Q: What does hybrid DFT (HSE06) give for ordered KCaI2.5Br0.5 (P1)?
A: The theoretical energy gap is 5.10 eV.

Task: estimate the hybrid DFT (HSE06) result for GaAsO4 (I-4).
Answer: theoretical minimum direct band gap 5.911 eV

Q: What does DFT (r2SCAN) give for ordered Rb0.5K0.5Br (Fm-3m)?
A: The softest optical mode frequency at q = 0 (negative if unstable) is 81.88 1/cm, the average high-frequency dielectric constant is 2.730, the static refractive index n(0) averaged over directions is 1.652 and the double refraction (n_e − n_o) is 0.000.

Q: What does DFT (r2SCAN) give for Sc2C (I41/amd)?
A: The calculated density is 3.242 g/cm³, the average nearest-neighbor distance is 2.264 Å, the lattice parameter along the a axis is 4.641 Å, the unit cell dimension c is 9.697 Å and the average of the 6 shortest interatomic distances from the C site is 2.305 Å.